Calculated properties

PET-OMat-S+D3(BJ) (machine-learned potential) run on cubic TiS2 (Fd-3m), (001) surface, 7.2 Å film finished: surface energy = 0.69 J/m2
PBE+D3(BJ) run on Sb4S3Te3 (Cm), 2D sheet, 2L finished: calculated band gap = 0.32 eV
r²SCAN+D3(BJ) run on HfSnS4 (P2/m), 2D sheet, 2L finished: mean distance to the nearest neighbour = 2.542 Å, height between the outermost atoms = 8.854 Å, mean spacing of the layers = 5.950 Å
r²SCAN run on ZrNCl, Br on the Cl site (Br_Cl) in a sheet, 1-in-8 replacement (remark: doubtful: it includes the strain energy of another functional's geometry) finished: substitution energy = 0.38 eV
r²SCAN run on rock-salt ScS (Fm-3m), (110) surface, 9.1 Å film finished: surface energy = 1.14 J/m2
r²SCAN run on InAl3As4 (Amm2) finished: electron effective mass = 0.31 m_e
MACE-MPA-0+D3(BJ) (machine-learned potential) run on HfZrGe2O8 (I-4) finished: bulk modulus = 220 GPa
PBE run on Ga5Al3N3Sb3As2 (P3m1) (remark: doubtful: it includes the strain energy of another functional's geometry) finished: formation energy = -0.05 eV/atom
MACE-MPA-0 (machine-learned potential) run on AgPS3 (C2/m) finished: formation energy = -0.18 eV/atom
PBEsol run on C54 TiSi2(100) (Fddd), film 4.8 angstroms in thickness finished: density of states within about 0.2 eV of the Fermi level = 0.624 states/eV per atom
LDA run on HfTiCl8 (P2) finished: calculated widest gap near the Fermi level = 2.272 eV, calculated gap between filled and empty levels = 2.272 eV
MACE-MPA-0 (machine-learned potential) run on LaIrNiAs2 (P4/nmm) (remark: without LO-TO splitting) finished: highest zone-center phonon = 206 cm-1